Calculated properties

[r2SCAN+rVV10] rhombohedral Bi2Te3 in R-3m, B on Te's site, on the 6c site with 3 Bi + 2 Te neighbours at a mean 3.36 Å: shortest B–Te bond length, q = +3 = 2.29 angstrom, boron displacement from the lattice site in the +3 charge state = 2.75 angstrom, shortest B–Te bond length, q = -1 = 2.30 angstrom, boron displacement from the lattice site in the -1 charge state = 2.69 angstrom, shortest B–Bi bond length, q = -2 = 2.38 angstrom, boron displacement from the lattice site in the -2 charge state = 0.68 angstrom
[DFT-LDA] Ruddlesden-Popper Sr2TiO4 with 2 Ba for Sr in 4 formula units, lowest arrangement found, stress-free, space group Pmma, the ideal Ruddlesden-Popper cell's axes a ≤ b (remark: the same calculation in PBEsol on the r2SCAN+rVV10 structure missed its lab check): ion-clamped dielectric constant in the a direction = 5.21, bb component of the electronic dielectric tensor = 5.21, optical dielectric constant along the c axis = 4.92
[PBEsol ΔSCF on r2SCAN+rVV10 geometries] α-cristobalite SiO₂(101) surface with 4.9 single silanol groups per nm², surface O atom (bonded to H and Si, and to Al of the adsorbate; donating an H bond to O; 0.1 Å below the adsorbate-free surface's top heavy atom) beside intact adsorbed AlMeCl2, coverage 0.61 × 10¹⁴ cm⁻² (remark: its lab check passed, but had no case like this): binding energy Eb of the oxygen 1s level with respect to the vacuum level of the surface without adsorbates (calibrated to one measured line) = 539.73 eV, O 1s CLS relative to the substrate component = 1.79 eV
[r2SCAN-D4//ωB97X-D3(BJ)] gas-phase dissociative electron attachment e⁻ + AlMe(NMe3) → Al(NMe3) + CH3⁻ (remark: not checked against measurements): thermodynamic threshold energy at 0 K = 2.84 eV
[ωB97M-V/C-PCM//B3LYP-D4] aqueous cleavage of the In-O bond of In(OH)2(H2O)-OSn(OH)3 (a cluster model of an oxide of In, Ga, Zn or Sn, such as IGZO or ITO) by H2O2 (keeping its O-O bond), explicit solvation by 3 further H2O, 1 mol dm⁻³ etchant, mechanism in which the metal first coordinates the new ligand (remark: this method missed its lab check; the metal has fewer neighbors than in many solids, so may react far more easily than its film; the metal may hold too few waters; ωB97M-V's barriers on metals are below measured ones; forms with a further bridge, which can be much lower, were left out): ΔG‡(25 °C, largest rise from reactants or any earlier minimum) = 52.9 kJ mol⁻¹, log10 of the pseudo-first-order Eyring rate constant per bond in s⁻¹ at 25 °C and 1 mol/L etchant = 3.5
[r2SCAN meta-GGA] amorphous In-Ga-Zn oxide (In:Ga:Zn = 5:1:3), O atom (bonded to 1 Ga and 2 Zn; 2.65 Å from the defect) at an O vacancy holding one H (charge -1; as H on metal; the missing O was bonded to 1 Ga and 2 Zn; nearest metals Zn at 2.0 Å, Zn at 2.0 Å, Ga at 2.1 Å, In at 2.6 Å and Ga at 3.3 Å) (remark: such values missed their lab check; a learned potential made the glass; metals trap two of the electrons, and in HSE06 such forms are almost never as stable as charge +1): electric quadrupole coupling constant C_Q of the O-17 nucleus = 4.40 MHz, asymmetry parameter η of the electric field gradient tensor = 0.48
[r2SCAN-D4//ωB97X-D3(BJ)] gas-phase dissociative electron attachment e⁻ + ZnEt2(NCMe) → ZnEt(NCMe) + C2H5⁻, NCMe: acetonitrile (remark: not checked against measurements): thermodynamic threshold energy at 0 K = 2.93 eV
[LAK with a full core hole on r2SCAN geometries] amorphous In₂O₃, O atom (neighbours In at 2.16 Å (which has 5 O), In at 2.16 Å (5 O), In at 2.23 Å (5 O), In at 2.28 Å (5 O); 2.29 Å from the defect) at an O vacancy (charge +2; the missing O was bonded to 4 In; nearest metals In at 2.2 Å, In at 2.4 Å, In at 2.4 Å, In at 2.7 Å and In at 4.0 Å), spectral broadening 1 eV, measured ZnO peak used as the energy calibration standard (remark: not checked against measurements; a learned potential made the glass): absolute height of the 1st of 2 peaks in the oxygen K-edge absorption spectrum = 1.18 Mb, absolute height of the 2nd of 2 peaks in the oxygen K-edge absorption spectrum = 0.67 Mb
[optB88-vdW//rev-vdW-DF2] dissociation of adsorbed PH₂ into PH* and H* on Al-terminated RuAl(100) (remark: the same calculation in rev-vdW-DF2 missed its lab check; the saddle has no imaginary mode on a rigid slab): ETS − EIS, with the adsorbed reactant as initial state = 0.54 eV
[r2SCAN+rVV10] a shorted capacitor of polar (Pca21) HfO2 (001) between CoAl(110) electrodes, 8 cation planes thick, CsCl-type CoAl strained to fit the film, abrupt single-domain model, polarization counted from cubic fluorite, planes counted from the interface that the polarization points away from (remark: not checked against measurements; the electrode is strained by up to 7.3%): PDOS of cation plane 1 at the Fermi level = 0.029 per eV per cation, PDOS of cation plane 2 at the Fermi level = 0.0018 per eV per cation, PDOS of cation plane 3 at the Fermi level = 8.5e-05 per eV per cation, PDOS of cation plane 4 at the Fermi level = 7.7e-06 per eV per cation, PDOS of cation plane 5 at the Fermi level = 3.1e-05 per eV per cation, PDOS of cation plane 6 at the Fermi level = 0.00043 per eV per cation
[RPBE] a single Cu adatom on Ta(110) with Ni in a quarter of its top layer (remark: not checked against measurements; the added element's arrangement is assumed): lowest-barrier direction's hop activation energy = 0.437 eV, Ea (exchange mechanism, adatom with surface atom) = 0.678 eV
[scalar-relativistic PBE0] pair of neutral Nb and Ir atoms in vacuum, lowest-lying state found, measured from the free-atom dissociation limit (remark: not checked against measurements): interaction energy ΔE_int at 0.8 Å = 650.9 eV, interaction energy ΔE_int at 0.9 Å = 384.9 eV, interaction energy ΔE_int at 1 Å = 229.5 eV
[r2SCAN-D4//ωB97X-D3(BJ)] gas-phase dissociative ionization e⁻ + Te(SiMe3)F → TeF⁺ + SiMe3 + 2 e⁻ (remark: not checked against measurements): thermodynamic threshold energy at 0 K = 11.82 eV
[r2SCAN on r2SCAN+rVV10 geometries] clean (0001) face of Al₂O₃ in the alpha phase, Zr atom (bonded to 3 N and C, and to 3 O of the surface) of intact adsorbed ZrCp(NMe2)3, coverage 0.73 × 10¹⁴ cm⁻² (remark: partly dissociated, with a bond stretched by over 18%; at best metastable, as a reacted form is lower): ground-state Bader charge of Zr = 2.43 e, Bader charge of Zr with the core hole (hole charge included) = 2.29 e, change in adsorbate Bader electron population from the ground state to the core-hole state (overestimates electron transfer) = 0.31
[B2GP-PLYP-D3(BJ)//ωB97X-D3(BJ)] the gas-phase dissociative ionization e⁻ + InMe2(hfac) → InMe2⁺ + hfac + 2 e⁻, hfac: hexafluoroacetylacetonato (remark: not checked against measurements): thermodynamic threshold energy at 0 K = 10.43 eV
[transition-state theory on r2SCAN+rVV10] amorphous HfO₂ with 6.7 OH per 100 Å² of surface, reaction O-H* + Hf(MeCp)2Me(OMe) → O-Hf(MeCp)2(OMe)* + CH4 (Hf(MeCp)2Me(OMe) = methoxo(methyl)bis(methylcyclopentadienyl)hafnium) at a full inhibitor layer of trimethoxy(propyl)silane (bound by Si(nPr)(OMe)3 + H* → SiC5H13O2* + CH4O; 2.5 per nm²), 1.19 nm² slab cell, gas phase at 10 Pa (remark: not checked against measurements; from a constrained structure, not a true saddle; one patch of a glass that a learned potential made; with estimated vibrations): log10(A / s⁻¹) for the reaction from the adsorbed state at 250 °C = 10.1, log10 of the first-order rate constant for reaction of the adsorbed species, in s⁻¹, at 250 °C = -34.4